## Fe6Co3Ni3Pt2 (space group #38)
EV93 results
magnetization M: 1.75 μ_B/atom

## RhPd8 (space group #139), neutral Rh antisite on the Pd site (next to 10 Pd and 2 Rh), 27-atom cell
DFT-r2SCAN results
average DOS within approximately ±0.4 eV of the Fermi level: 1.741 states/eV per atom

## InAl2NP2 (space group #119)
r2SCAN0 results
theoretical widest gap in the density of states around E_F: 1.926 eV
theoretical energy gap between occupied and unoccupied states: 1.926 eV

## HfZr3Pt4Pd8 (space group #139)
DFT-PBEsol results
theoretical band-gap energy: 0.00 eV

## BaHAt (space group #129), (100) surface, 14.2 Å film
DFT-PBEsol results
EA: 1.67 eV

## stannite Cu2CdSnSe4 (space group #121), S-for-Se substitution, 1 in 16
DFT-HSE06 results
theoretical energy gap between occupied and unoccupied states: 0.650 eV

## Au2Ag3 (space group #71), (010) surface, 6.1 Å film
EAM (force field) results
E_surf: 1.01 J m-2

## MgY2Ga2 (space group #127), (100) surface, 11.0 Å film
HISS+SOC results
remark: doubtful: it includes the strain energy of another functional's geometry
E_surf: 1.45 J m-2